DFT results

LAK + Boltzmann transport with a constant mean free path run on intermetallic Li₂MgTl [Fm3̄m], DFT-r2SCAN optimised crystal structure (remark: not checked against measurements) finished: transverse orbital magnetoresistance Δρ/ρ (averaged over three axes, with field times mean free path at 100 T nm) = 0.67 %, transverse orbital magnetoresistance Δρ/ρ (averaged over three axes, with field times mean free path at 1000 T nm) = 28 %, longitudinal orbital magnetoresistance Δρ/ρ (averaged over three axes, with field times mean free path at 100 T nm) = 0.41 %, longitudinal orbital magnetoresistance Δρ/ρ (averaged over three axes, with field times mean free path at 1000 T nm) = 15 %
r2SCAN run on InGaZnO₄ (amorphous, low density, 5.53 g/cm³), In atom (bonded to 4 O; to 5 O without the defect; 2.51 Å from the defect) at an O vacancy holding one H (charge +1; as H on metal; the missing O was bonded to 3 In and 1 Ga; nearest metals Ga at 1.9 Å, In at 2.5 Å, In at 2.5 Å, In at 2.6 Å and Ga at 3.3 Å) (remark: such values missed their lab check, which had only other elements; a learned potential made the glass) finished: quadrupole coupling C_Q of ¹¹⁵In = 199 MHz, field-gradient asymmetry η = 0.85
PBEsol on r2SCAN+rVV10 geometries run on Al substituting for Ti at the 180° domain wall on (100) in tetragonal BaTiO₃, coherently strained on SrTiO₃, defect in the -1 charge state at (0.5, 0.5, 0.5) of the non-polar reference cell, areal defect density on the wall 1/65 Å⁻², flat-wall migration (remark: not checked against measurements; uncorrected for its images' field, which can attract the wall) finished: barrier for the wall to step through the defect (easier direction) = 0.174 eV, barrier for the wall to step through the defect (harder direction) = 0.174 eV, highest overall climb for the wall to pass the defect (easier direction) = 0.318 eV, highest overall climb for the wall to pass the defect (harder direction) = 0.319 eV
B2GP-PLYP-D3(BJ)//ωB97X-D3(BJ) run on gas-phase negative ion formation via e⁻ + WFCl₂ → WFCl⁻ + Cl (remark: not checked against measurements; a ground state's spin is unsure) finished: thermochemical threshold energy at 0 K = 2.65 eV